Computed values

Compound & Symmetry & System & Theory & Remark & Result \\
\hline
C & Fd-3m & B on C's site next to Mg on C's site, in its lowest form at each charge & DD-r2SCAN & - & relaxation volume ΔV$_{rel}$ of the -1 charge state, Fermi energy at the valence band edge 11.2 Å3; relaxation volume in charge state -1 with the Fermi level at the conduction band minimum 10.3 Å3; ∂E^f/∂ε$_{biax}$, (001) plane, tensile ε > 0, q = -1, E$_F$ = VBM -586 meV/%; lowest slope of formation energy vs. tensile strain among defect orientations, uniaxial stress along [110], charge -1, Fermi level at the valence band maximum -336 meV/%; max. dE_f/dε over orientations (uniaxial stress ∥ [110], tensile ε > 0, q = -1, E$_F$ = E$_{VBM}$) -244 meV/% \\
B2 NiAl & - & Ga at the Ni position & RPBE & not checked against measurements & relaxation volume 7.1 Å3; dE_f/dε for biaxial strain in the (001) plane, tension positive -46 meV/%; formation energy change per unit tensile strain under [100] uniaxial stress -14 meV/% \\